DFT results

HSE06 hybrid DFT gives a (010) slab of orthorhombic Be1 Te2 Zn1 (space group #26) (14.3-Å-thick slab) a ⟨d_NN⟩ of 2.494 Å, a film thickness (nucleus to nucleus) of 12.22 Å and a smallest interatomic separation of 2.461 Å.
r²SCAN+D3(BJ) gives an isolated sheet of monoclinic Hf2 Se7 Te1 Ti2 (space group #6) (1-layer-thick film) a ⟨d_NN⟩ of 2.603 Å, a vertical height h between the lowest and highest atoms of 3.458 Å, an a-axis lattice constant of 3.674 Å and a lattice parameter b of 12.78 Å.
r2SCAN meta-GGA predicts that a (11-20) slab of hexagonal As1 B1 Nb2 (space group #194) (5.0-Å-thick slab) has a ⟨d_NN⟩ of 2.301 Å, a film thickness (nucleus to nucleus) of 3.796 Å and a smallest interatomic separation of 2.162 Å.
r2SCAN meta-GGA predicts that a (110) slab of cubic In1 Ni1 Pd1 Zn1 (space group #216) (6.5-Å-thick slab) has a ⟨d_NN⟩ of 2.584 Å, a film thickness (nucleus to nucleus) of 4.916 Å and a smallest interatomic separation of 2.487 Å.
r2SCAN meta-GGA gives a (11-20) slab of hexagonal Cu1 Si1 Y1 (space group #194) (10.2-Å-thick slab) a ⟨d_NN⟩ of 2.528 Å, a film thickness (nucleus to nucleus) of 8.260 Å and a smallest interatomic separation of 2.323 Å.
r2SCAN meta-GGA predicts that a (11-20) slab of rhombohedral Au4 Ca1 In2 Mg1 (space group #166) (7.1-Å-thick slab) has a ⟨d_NN⟩ of 2.840 Å, a film thickness (nucleus to nucleus) of 4.992 Å and a smallest interatomic separation of 2.714 Å.
r2SCAN meta-GGA predicts that the (010) surface of TiMo3 (space group Immm) (8.8 Å film) has a ⟨d_NN⟩ of 2.640 Å, a film thickness (nucleus to nucleus) of 6.575 Å and a smallest interatomic separation of 2.622 Å.
r2SCAN meta-GGA predicts that a (10-10) slab of hexagonal Al3 Pd1 Rh2 Zr3 (space group #189) (6.2-Å-thick slab) has a ⟨d_NN⟩ of 2.606 Å, a film thickness (nucleus to nucleus) of 4.687 Å and a smallest interatomic separation of 2.533 Å.
DFT (PBEsol) predicts that the (010) surface of PbTe2 (space group Pnnm) (11.8 Å film) has a ⟨d_NN⟩ of 2.861 Å, a film thickness (nucleus to nucleus) of 8.762 Å and a smallest interatomic separation of 2.731 Å.
r2SCAN meta-GGA gives a (10-10) slab of rhombohedral ordered Cd0.5Hg0.5S (space group #166) (4.7-Å-thick slab) a ⟨d_NN⟩ of 2.374 Å, a film thickness (nucleus to nucleus) of 5.025 Å and a smallest interatomic separation of 2.268 Å.
DFT (PBEsol) gives the (010) surface of HfTiNiSi3 (space group Amm2) (7.4 Å film) a ⟨d_NN⟩ of 2.399 Å, a film thickness (nucleus to nucleus) of 5.888 Å and a smallest interatomic separation of 2.218 Å.
HSE06 hybrid DFT predicts that the (11-20) surface of CsTlTe (space group P3m1) (9.9 Å film) has a ⟨d_NN⟩ of 3.314 Å, a film thickness (nucleus to nucleus) of 8.006 Å and a smallest interatomic separation of 3.043 Å.
HSE06 hybrid DFT predicts that a (11-20) slab of rhombohedral ordered Ba0.8Ca0.2Te (space group #166) (7.2-Å-thick slab) has a ⟨d_NN⟩ of 3.356 Å, a film thickness (nucleus to nucleus) of 5.009 Å and a smallest interatomic separation of 3.120 Å.
r2SCAN meta-GGA predicts that the (11-20) surface of Co5Cu (space group P-6m2) (6.2 Å film) has a ⟨d_NN⟩ of 2.380 Å, a film thickness (nucleus to nucleus) of 4.896 Å and a smallest interatomic separation of 2.347 Å.
HSE06 hybrid DFT gives a (100) slab of monoclinic ordered RbCl0.8I0.2 (space group #12) (6.8-Å-thick slab) a ⟨d_NN⟩ of 3.120 Å, a film thickness (nucleus to nucleus) of 5.320 Å and a smallest interatomic separation of 3.035 Å.
r2SCAN meta-GGA predicts that the (100) surface of TlInF3 (space group I4/mmm) (8.6 Å film) has a ⟨d_NN⟩ of 2.227 Å, a film thickness (nucleus to nucleus) of 6.914 Å and a smallest interatomic separation of 2.012 Å.
DFT (PBEsol) gives the (010) surface of TaAu5 (space group Amm2) (4.2 Å film) a ⟨d_NN⟩ of 2.712 Å, a film thickness (nucleus to nucleus) of 2.811 Å and a smallest interatomic separation of 2.413 Å.
DFT (PBEsol) gives a (110) slab of Ru2 Si1 Ti1 (around 15 angstroms thick, outermost silicon swapped out for lead) a ⟨d_NN⟩ of 2.542 Å, a vertical height h between the lowest and highest atoms of 14.04 Å and a nearest-neighbor distance between a substituted site and the rest of the film of 2.723 Å.
HSE06 hybrid DFT predicts that a (001) slab of monoclinic F8 Mg1 Y2 (space group #12) (8.6-Å-thick slab) has a ⟨d_NN⟩ of 2.050 Å, a film thickness (nucleus to nucleus) of 7.284 Å and a smallest interatomic separation of 1.904 Å.
r2SCAN meta-GGA gives a (100) slab of monoclinic Ca2 Pd6 Sb1 (space group #12) (14.2-Å-thick slab) a ⟨d_NN⟩ of 2.674 Å, a film thickness (nucleus to nucleus) of 12.26 Å and a smallest interatomic separation of 2.543 Å.
r2SCAN meta-GGA gives a (001) slab of orthorhombic C1 Zn1 Zr2 (space group #63) (9.1-Å-thick slab) a ⟨d_NN⟩ of 2.359 Å, a film thickness (nucleus to nucleus) of 6.954 Å and a smallest interatomic separation of 2.250 Å.
HSE06 hybrid DFT gives a (11-20) slab of hexagonal Cs1 S2 Sc1 (space group #194) (3.8-Å-thick slab) a ⟨d_NN⟩ of 2.727 Å, a film thickness (nucleus to nucleus) of 2.980 Å and a smallest interatomic separation of 2.454 Å.
DFT (PBEsol) gives a (110) slab of rhombohedral Ni2 Pd2 Zn3 (space group #166) (10.5-Å-thick slab) a ⟨d_NN⟩ of 2.419 Å, a film thickness (nucleus to nucleus) of 9.862 Å and a smallest interatomic separation of 2.308 Å.
r2SCAN meta-GGA predicts that a (100) slab of tetragonal Ir1 Pt1 Si2 Y1 (space group #129) (6.1-Å-thick slab) has a ⟨d_NN⟩ of 2.508 Å, a film thickness (nucleus to nucleus) of 4.324 Å and a smallest interatomic separation of 2.342 Å.